Simulation summary

r2SCAN+rVV10 run on H-covered Si(001)-2×1, with one Ga atom just under the site, reaction H* + H* → H2(g) (recombinative desorption) at the two atoms of one dimer (Si-H and Si-H), 2.36 nm² cell finished: zero-point energy difference between transition state and initial state = -0.09 eV, zero-point vibrational contribution to the energy of reaction to the separated products = -0.13 eV
r2SCAN+rVV10 run on otherwise H-terminated Ge(001)-(2×1), reaction SiH2Cl2(g) → SiH2Cl* + Cl* (dissociative adsorption; SiH2Cl goes to the Ge atom and Cl to the Si atom) at the two atoms of one dimer (bare Ge and bare Si), 2.56 nm² supercell finished: zero-point correction to Ea from the adsorbed state = -0.01 eV, zero-point correction to ETS, with the separated reactants as the zero of energy = 0.00 eV, zero-point vibrational energy (ZPVE) correction to the adsorption energy of the reactant before it reacts = 0.01 eV, difference in zero-point energy between the product and the separated reactants (product minus reactants) = 0.02 eV
r2SCAN+rVV10 run on Si(111) with one F bonded to every outermost Si atom, etch step (*Si)3Si• + NF3(g) → (*Si)3SiF + NF2(g) (the dangling bond taking F from NF3), 1.15 nm² supercell finished: zero-point vibrational energy correction to the barrier from the adsorbed state = -0.04 eV, ZPE(TS) − ZPE(separated reactants) = -0.02 eV, ΔZPE_ads (before reaction) = 0.02 eV, zero-point energy correction to the reaction energy, from separated reactants to separated products = -0.03 eV
r2SCAN+rVV10 run on hydroxylated anatase TiO2(001) with 4.7 terminal OH/nm², reaction O-H* + O-Ti(NMe2)3* → (O)2Ti(NMe2)2* + HNMe2 (later ligand exchange; following O-H* + Ti(NMe2)4 → O-Ti(NMe2)3* + HNMe2; the grafted Ti is bonded to one O of the surface), 1.28 nm² supercell finished: zero-point correction to the activation barrier (from an intermediate) = -0.01 eV
r2SCAN+rVV10 run on F-covered RuAl(110) (9.0 F/nm² on the terrace), etch step *AlF + *F → AlF2(g) (the Al is an adatom, and takes F from the terrace), 1.00 nm² supercell (remark: r2SCAN+rVV10's magnetism here may be an artefact) finished: zero-point energy (ZPE) contribution to the barrier height, relative to the path's starting point = -0.01 eV
r2SCAN+rVV10 run on fluorinated bixbyite In2O3(111), with 3.4 F per nm², ligand transfer F* + Al(CH3)3 → CH3* + AlF(CH3)2, which hands CH3 to a top In atom (originally bonded to 3 O and 3 F), 1.78 nm² cell finished: zero-point vibrational energy correction to the barrier from the adsorbed state = 0.03 eV, ZPE(TS) − ZPE(separated reactants) = 0.06 eV, ΔZPE_ads (before reaction) = 0.03 eV, zero-point energy correction to the reaction energy, from separated reactants to separated products = 0.01 eV
r2SCAN+rVV10 run on amorphous InGaZnO4 with 6.9 OH per nm², reaction O-H* + O-SiMe2(NMe2)* → (O)2SiMe2* + HNMe2 (later ligand exchange; following O-H* + SiMe2(NMe2)2 → O-SiMe2(NMe2)* + HNMe2; the grafted Si is bonded to one O of the surface), 1.16 nm² cell (remark: one patch of a glass that a learned potential made; the saddle covers only part of the step) finished: zero-point energy difference between transition state and initial state = 0.04 eV
r2SCAN+rVV10 run on α-cristobalite SiO2(101) with 4.9 single Si-OH groups per nm², reaction O-SiMe3* + Al2Me6 → O-Al2Me5* + SiMe4 (inhibitor's displacement; following O-H* + SiMe3(NMe2) → O-SiMe3* + HNMe2; the grafted Si is bonded to one O of the surface), 1.63 nm² supercell finished: zero-point correction to Ea from the adsorbed state = -0.03 eV, zero-point correction to ETS, with the separated reactants as the zero of energy = -0.03 eV, zero-point vibrational energy (ZPVE) correction to the adsorption energy of the reactant before it reacts = 0.00 eV, zero-point energy correction to the reaction energy from the separated reactants to the separated products = 0.00 eV